DFT results

- (H3O)2H2P2O6 (Pccn): r²SCAN+rVV10 hole effective mass along [100] 1.4 m0, m*_h,∥c 5.7 m0
- La₄Zn₃O₉ (Pnma): DFT-r2SCAN hole effective mass along [100] 0.49 m0, m*_h,∥c 0.57 m0
- Rb₃LaPu₂Se₆ (C2/m): r²SCAN+rVV10 hole effective mass at 4 degrees from the crystallographic a direction 0.76 m0, hole effective mass along [010] 2.1 m0, hole mass 4° off the ab-plane normal 11 m0
- AgTeS (P1): r²SCAN+rVV10 m*_h (13° off [101]) 0.24 m0, hole effective mass at 9° from the b axis 0.56 m0, m_h* (24° from a*) 2.1 m0
- POCl₂F (P2₁/c): r²SCAN+rVV10 hole effective mass along [010] 7.5 m0, m*_h (6° off [101̄]) 14 m0, m*_h (4° off [101]) 33 m0
- Sr₂FeAs₂O₆ (C2/m): r²SCAN+U hole effective mass along [010] 6.1 m0, m*_h,∥c 40 m0
- KLiB₂Br₈ (R3̄): r²SCAN+rVV10 hole effective mass m_h* in the (001) plane 5.6 m0, m*_h,∥c 3.5 m0
- C₈H₈N₂O₄ (P1̄): r²SCAN+rVV10 hole effective mass at 8° from the b axis 9.6 m0, m_h* (11° from a*) 22 m0, hole mass 9° off the ab-plane normal 42 m0
- BaNiH₆ (R3̄m): DFT-r2SCAN hole effective mass m_h* in the (001) plane 2.2 m0, m*_h,∥c 0.62 m0
- TlAg₂RuCl₆ (R3̄): r²SCAN+rVV10 hole effective mass m_h* in the (001) plane 2.6 m0, m*_h,∥c 8.6 m0
- SnGeSe2 (P21/m): r²SCAN+rVV10 m_h* (33° from a*) 0.21 m0, hole effective mass along [010] 0.34 m0, m*_h (11° off [101̄]) 2.1 m0
- Li₃Tl₂Br₅ (C2/m): r²SCAN+rVV10 m_h* (12° from a*) 0.53 m0, hole effective mass along [010] 0.77 m0, hole eff. mass (12° from c) 1.2 m0
- β-CsSnI₃: r²SCAN+rVV10 hole effective mass m_h* in the (001) plane 0.096 m0, m*_h,∥c 0.059 m0
- K4RuO5 (C2): DFT-r2SCAN hole effective mass along [010] 16 m0
- C₈H₂₄AlGe₂P (P1̄): r²SCAN+rVV10 hole effective mass at 9° from the b axis 3.1 m0, hole mass 13° off the ab-plane normal 12 m0
- CaGa6Te10 (C2): r²SCAN+rVV10 m*_h (21° off [101̄]) 0.39 m0, m_h* along [101] 2.4 m0, hole effective mass along [010] 2.4 m0
- Na2Fe(SO4)F3 (P21/m): r²SCAN+U hole effective mass at 18 degrees from the crystallographic a direction 5.9 m0, hole mass 18° off the ab-plane normal 14 m0, hole effective mass along [010] 14 m0
- Tl₃Zn₂SnF₉ (P3̄m1): DFT-r2SCAN hole effective mass m_h* in the (001) plane 2.0 m0, m*_h,∥c 3.3 m0
- Cs₂RbMgCl₅ (Immm): r²SCAN+rVV10 hole effective mass along [010] 0.95 m0, hole effective mass along [100] 14 m0, m*_h,∥c 19 m0
- BaPdF₆ (R3̄): DFT-r2SCAN hole effective mass m_h* in the (001) plane 4.9 m0, m*_h,∥c 5.1 m0
- LiCuHfSeS₂ (Cmcm): DFT-r2SCAN hole effective mass along [100] 0.22 m0, m*_h,∥c 0.79 m0, hole effective mass along [010] 8.6 m0
- NiH₆I₂ (C2/m): r²SCAN+rVV10 m_h* (2° from a*) 3.0 m0, hole eff. mass (2° from c) 4.0 m0, hole effective mass along [010] 38 m0
- CrO(PO₄) (Cc): r²SCAN+U m*_h (11° off [101̄]) 3.2 m0, hole effective mass along [010] 3.7 m0, m*_h (6° off [101]) 7.3 m0
- C₁₈H₂₀N₄O₆ (P1̄): r²SCAN+rVV10 hole effective mass at 14° from the b axis 4.1 m0, m*_h (4° off [111]) 12 m0